copper aluminum disulfide (CuAlS2) (P-4m2, no. 115), at a temperature of 600 K; DFT-r2SCAN; cubic anharmonicity of the forces at classical thermal amplitudes as a percentage of the harmonic term: 28; percent of heat-carrying phonon scattering due to four-phonon processes: 26; off-diagonal contribution to lattice thermal conductivity in percent: 4
Sb2AsS2 (C2/m, no. 12); r²SCAN + spin-orbit coupling (remark: The undoped crystal's own electrons and holes change the coefficient by 10 μV/K or more up to 10¹⁸ per cm³ at 600 K and up to 10¹⁹ at 900 K, and the second set's often at heavier doping and lower temperature too. Those values, of which some even have their sign reversed, hang on the gap, and on giving electrons and holes the same relaxation time. r2SCAN usually makes a gap too narrow. HSE06 gives these bands a gap of 0.59 eV); intrinsic conductivity per relaxation time σ/τ at 300 K along the least conductive axis: 0.00069 ×10¹⁸ per Ω m s; intrinsic conductivity per relaxation time σ/τ at 600 K along the least conductive axis: 0.054 ×10¹⁸ per Ω m s; intrinsic conductivity per relaxation time σ/τ at 900 K along the least conductive axis: 0.32 ×10¹⁸ per Ω m s
Ca4As2Se (Fd-3m, no. 227); DFT-HSE06; electronic dielectric constant: 4.99; real part of the refractive index: 2.23; birefringence magnitude: 0.000; R (below Eg): 0.146; high-frequency polarizability α∞: 30.9 Å³ per formula unit
AgAlP2Se6 (C2); r²SCAN + spin-orbit coupling; intrinsic σ/τ at 900 K: 0.00054 ×10¹⁸ per Ω m s
BiScS2 (P1, no. 1); r²SCAN+rVV10 (remark: without LO-TO splitting); highest-frequency Γ mode without LO–TO splitting: 338 cm^-1
double perovskite Sr2YBiO6, at a temperature of 600 K; DFT-r2SCAN; cubic anharmonicity of the forces at classical thermal amplitudes as a percentage of the harmonic term: 22; percent of heat-carrying phonon scattering due to four-phonon processes: 19; off-diagonal contribution to lattice thermal conductivity in percent: 28
copper cadmium germanium selenide (Cu2CdGeSe4) (Pc, no. 7); r²SCAN + spin-orbit coupling (remark: The undoped crystal's own electrons and holes change the coefficient by 10 μV/K or more up to 10¹⁸ per cm³ at 300 K, up to 10¹⁹ at 600 K and up to 10²⁰ at 900 K, and the second set's often at heavier doping and lower temperature too. Those values, of which some even have their sign reversed, hang on the gap, and on giving electrons and holes the same relaxation time. r2SCAN usually makes a gap too narrow. HSE06 gives these bands a gap of 0.85 eV); 300 K thermoelectric power (TEP) without doping: -249 μV/K; 600 K thermoelectric power (TEP) without doping: -147 μV/K; 900 K thermoelectric power (TEP) without doping: -122 μV/K
boron phosphide (BP) (R-3m, no. 166); DFT-r2SCAN; dimensionless Fröhlich coupling strength for electrons: 0.020; polaron binding energy E_pol (electron): 1.6 meV; electron polaron effective mass: 0.32 m₀; hole Fröhlich parameter αh: 0.015; polaronic binding energy of a hole: 1.3 meV; hole effective mass including the polaron correction: 0.26 m₀